DFT results

According to MACE-MPA-0+D3(BJ) (machine-learned potential), W3MoSe4Te4 (Cm, #8) (+1.6% biaxial strain in the (100) plane, other dimensions held) has a total energy per atom referenced to zero strain of 6.709 meV per atom and an average in-plane stress (σxx + σyy)/2 (tensile > 0) of 2.404 GPa.
According to Stillinger-Weber (force field), zinc-blende CdTe (F-43m) (+1.5% biaxial strain in the (001) plane) has a total energy per atom referenced to zero strain of 2.198 meV per atom and an average in-plane stress (σxx + σyy)/2 (tensile > 0) of 0.672 GPa.
At the r²SCAN level, In3Ga3PAs5 (Pmm2, #25) (+0.75% uniaxial strain along [001]) shows a total energy per atom referenced to zero strain of 0.290 meV per atom and a uniaxial normal stress (compression negative) of 0.531 GPa.
According to PBEsol, akimotoite (MgSiO3) (-1.5% biaxial strain in the (0001) plane) has a total energy per atom referenced to zero strain of 7.353 meV per atom and an average in-plane stress (σxx + σyy)/2 (tensile > 0) of -8.630 GPa.
At the GFN1-xTB (tight binding) level, InGa2N3 (P63mc, #186) (+3% uniaxial strain along [11-20]) shows a total energy per atom referenced to zero strain of 4.501 meV per atom and a uniaxial normal stress (compression negative) of 3.366 GPa.
According to PET-OMAD-S (machine-learned potential), ordered Hf0.6Zr0.4N (R-3m, #166) (+2% uniaxial strain along [1-100]) has a total energy per atom referenced to zero strain of 4.297 meV per atom and a uniaxial normal stress (compression negative) of 5.805 GPa.
At the MACE-MPA-0 (machine-learned potential) level, La3NbO7 (Cmcm, #63) (-1.5% uniaxial strain along [100]) shows a total energy per atom referenced to zero strain of 1.931 meV per atom and a uniaxial normal stress (compression negative) of -2.668 GPa.
At the rev-vdW-DF2 level, ordered Si2.5Ge0.5C2 (I-4, #82) (-1% biaxial strain in the (001) plane) shows a total energy per atom referenced to zero strain of 2.621 meV per atom and an average in-plane stress (σxx + σyy)/2 (tensile > 0) of -3.486 GPa.